DFT results

ordered Sn₀.₅Si₀.₅O₂ [Cmmm] by PBEsol => bulk modulus B0 243 GPa
Ba-Pt-Ga compound BaPtGa [P6₃/mmc] by PBEsol => bulk modulus B0 63 GPa
gallium lead bromide (Ga₂PbBr₆) [R3] by SevenNet-0+D3(BJ) (machine-learned potential) => bulk modulus B0 14 GPa
ordered SrCaSi₀.₅Ge₀.₅O₄ [C2] by rigid-ion Morse (force field) => bulk modulus B0 81 GPa
SrAu2Ga [R-3m] by r2SCAN => bulk modulus B0 63 GPa
barium tantalum oxide (BaTa₂O₆) [P-31m] by SevenNet-l3i5 (machine-learned potential) => bulk modulus B0 95 GPa
Sc-Pt-Bi compound ScPtBi [F-43m] by LDA => bulk modulus B0 118 GPa
strontium gold oxide (SrAuO₂) [P4/mmm] by PET-OMAD-S (machine-learned potential) => bulk modulus B0 102 GPa
ordered KIn₀.₅Ga₀.₅H₂ [Amm2] by SG4 => bulk modulus B0 18 GPa
ruthenium zinc silicide (Ru₆ZnSi) [P4/mmm] by HSE06 => bulk modulus B0 293 GPa
Sr-Ga-Al compound SrGa₃Al₄ [P4/mmm] by PET-OMat-S (machine-learned potential) => bulk modulus B0 56 GPa
Ti-Mg compound TiMg₂ [P6/mmm] by MACE-MPA-0 (machine-learned potential) => bulk modulus B0 68 GPa
La2PtAu [Amm2] by PET-MAD-S 1.6 (machine-learned potential) => bulk modulus B0 70 GPa
LaMo2Si2C [P4/mmm] by HSE06 => bulk modulus B0 183 GPa
Nb-V-Pd compound NbVPd₈ [Cmmm] by PBEsol => bulk modulus B0 206 GPa
indium bismuth sulfide (In₂BiS) [R-3m] by PET-OMat-S (machine-learned potential) => bulk modulus B0 44 GPa